According to r²SCAN+D3(BJ), SiI3 [C2/m] (remark: without LO-TO splitting) has a highest optical phonon frequency at Γ of 500 cm⁻¹. At the DFT (PBE) level, cubic silver metavanadate [Fd$\bar{3}$m] (cell parameters taken from AgTaO$_{3}$) shows a m$_{h}$* (harmonic average over directions) of 0.887 m_0. At the DFT (PBEsol) level, chalcopyrite cadmium germanium arsenide shows a V/N of 25.1 Å³/atom. According to DFT (PBEsol), Mo6NiS8 [R-3] (at 12 GPa) has a relative volume change of -9.711 %.